Computed values

Compound  System  Functional  Remark  Result
oxygen vacancy near the a-Al$_{2}$O$_{3}$/a-In$_{3}$GaZn$_{2}$O$_{8}$ interface  site in the amorphous In$_{3}$GaZn$_{2}$O$_{8}$ film, 1.4 Å off interface 2, bonds to 1 gallium, 2 indium and 1 zinc  HISS  one site in one model; a metastable level in HSE06; the glass itself may hold the carrier; not converged with the cell's size; a lower structure may be missing; the same calculation in HSE06 missed its lab check  +2/+1 CTL referenced to the VBM of amorphous In$_{3}$GaZn$_{2}$O$_{8}$ 3.19 eV
aluminum substituting for indium near the interface of amorphous HfO$_{2}$ on amorphous In$_{3}$GaZn$_{2}$O$_{8}$  z = 3.3 Å into amorphous In$_{3}$GaZn$_{2}$O$_{8}$, with z = 0 at interface 1  HISS  one site in one model; a metastable level in HSE06; the glass itself may hold the carrier; the same calculation in HSE06 missed its lab check  +1/0 CTL referenced to the VBM of amorphous In$_{3}$GaZn$_{2}$O$_{8}$ 0.55 eV